Computed values

crystal & symmetry & system & functional & result & lab value \\
\hline
cubic Pb15CdTe16 & Im-3m & - & HSEsol & net magnetization 0.00 μB/atom & - \\
orthorhombic SrPd5Sn3 & Cmcm & (021) slab & RPBE & surface energy σ 0.70 J m⁻² & - \\
tetragonal V3Te2 & I4/mmm & - & r²SCAN & mass density 6.46 g/cc; decomposition energy (negative if stable) 248 meV per atom; E_coh per atom 3.97 eV per atom; density of states at the Fermi level 0.52 per eV per atom & - \\
tetragonal Ga4GeAs2Se & I-42m & (102) slab & r²SCAN+rVV10 & VBM depth below vacuum 5.18 eV & - \\
orthorhombic TaMo3B2C2 & Amm2 & point defect V_C^{0} & r²SCAN & vacancy-induced change in total magnetic moment 0.00 Bohr magnetons & - \\
tetragonal Cd5OS4 & I-4 & (120) slab & r²SCAN+D3 & IE (semilocal DFT) 6.22 eV; semi-local DFT electron affinity (EA) 5.09 eV & - \\
monoclinic Sm2MgPdO6 & P2_1/c & point defect Ca_Sm & the study of a defect (r²SCAN, against HSE06's band edges, with one trapped carrier's self-interaction removed) & dopant formation energy at mid-gap 0.52 eV & - \\
monoclinic silicon(IV) sulfide & P2_1/c & - & rev-vdW-DF2 & mass density 2.24 g/cc; decomposition energy (negative if stable) -412 meV per atom & SiS2 (Ibam): density = 2020 kg/m³ (298 K) \\